Simulation summary

CoVAs (Pnma); PBEsol+SOC; total magnetic moment per atom 0.3 μB per atom
ZnCdMgO3 (P2/m); DFT-PBEsol; theoretical maximum bandgap in the neighbourhood of the Fermi energy 0.474 eV; theoretical highest occupied to lowest unoccupied eigenvalue gap 0.474 eV
Pd3Sb2S2 (I2_13); HISS; electronic density of states near the Fermi level (within about 0.4 eV) 0.198 states/eV per atom
rorisite (CaFCl) (P4/nmm), neutral Cl vacancy, under +1.2% of biaxial strain in the (001) plane, 24-atom cell, from the pure elements; DFT-PBEsol; energy of formation 4.5 eV
Nb6WCN6 (Cm); BEEF-vdW; electronic density of states near the Fermi level (within about 0.4 eV) 0.164 states/eV per atom
Pd2Ca3BaO6 (C2); DFT-HSE06; theoretical energy band gap 2.2 eV
(001)-oriented Rh2B surface (Pnnm), d_slab = 7.9 Å; rev-vdW-DF2 (remark: doubtful: it includes the strain energy of another functional's geometry); specific surface energy 2.8 J m-2
Zn4Be2SSe5 (P3m1), neutral Be_Zn (site 1 of 4), periodic cell with 48 atoms; DFT-HSE06; theoretical maximum bandgap in the neighbourhood of the Fermi energy 2.945 eV; theoretical highest occupied to lowest unoccupied eigenvalue gap 2.945 eV
In3ScS6 (P2_1/m), neutral V_In (site 2 of 3), 40-atom supercell, referenced to the pure elements; DFT (LDA) (remark: doubtful: it includes the strain energy of another functional's geometry); energy of formation 3.0 eV
Al2ZnPtCa (I4mm); mBEEF; electronic density of states near the Fermi level (within about 0.2 eV) 0.465 states/eV per atom
stannite Cu2ZnGeS4 (I-42m), Cd substituting for Zn, 1 in 5; HSE12s+SOC; theoretical maximum bandgap in the neighbourhood of the Fermi energy 1.979 eV; theoretical highest occupied to lowest unoccupied eigenvalue gap 1.979 eV [experiment: undoped Cu2ZnGeS4 (stannite, I-42m): band gap 2.25 eV (300 K, direct)]
Sn5Ge7 (P3), Ga_Sn (next to 1 Ge and 3 Sn), 1/15 substitution; r²SCAN+SOC; electronic density of states near the Fermi level (within about 0.4 eV) 0.116 states/eV per atom